film of C15 LuIr₂ (100) on orthorhombic As₂O₅ (100)
functional: r2SCAN+rVV10
remark: this method failed a lab check: work of separation
ideal work of separation (W_sep): 3.91 J/m²

cubic VH₂ (111)/hexagonal MnTe (10-10) interface
functional: r2SCAN+rVV10 with HSE06 band edges
remark: this method failed a lab check: a barrier's change between two metals on one substrate
Schottky barrier height for electrons: 0.51 eV
Schottky barrier height for holes: 0.55 eV

junction between In₀.₅Ga₀.₅As₀.₉₃₇₅Sb₀.₀₆₂₅ and Al₀.₆₂₅Ga₀.₃₇₅As₀.₃₁₂₅Sb₀.₆₈₇₅, pseudomorphic on In₀.₆₈₇₅Al₀.₃₁₂₅As(001)
functional: HSE06 + spin-orbit coupling
barrier height for electrons going from the first layer to the second layer: 1.108 eV
barrier height for holes going from the first layer to the second layer: -0.158 eV
calculated band gap of the first layer: 0.455 eV
calculated band gap of the second layer: 1.405 eV

Ta2C on AlGaN2(000-1)
functional: r2SCAN
interfacial energy γ: -0.53 J/m²

Sc3In on GaN(0001)
functional: r2SCAN with HSE06 band edges
remark: this method failed its lab check
Schottky barrier height for electrons: 0.70 eV
Schottky barrier height for holes: 2.46 eV

Pnma SrNbO3(100) on R-3m CdCN2(11-20)
functional: r2SCAN+rVV10 with HSE06 band edges
remark: this method failed a lab check: a barrier's change between two metals on one substrate
Schottky barrier height for electrons: 1.62 eV
Schottky barrier height for holes: 1.97 eV

crystalline NbAlC₂ on a HfO₂ substrate, with 7 O/nm² at the interface
functional: r2SCAN
remark: a learned potential made the glass
Φm of the separated electrode: 5.203 eV

cubic PdCu₃ (110)/orthorhombic Ca₂SiO₄ (010) interface
functional: r2SCAN+rVV10 with HSE06 band edges
remark: this method failed a lab check: a barrier's change between two metals on one substrate
Schottky barrier height for electrons: 2.07 eV
Schottky barrier height for holes: 3.86 eV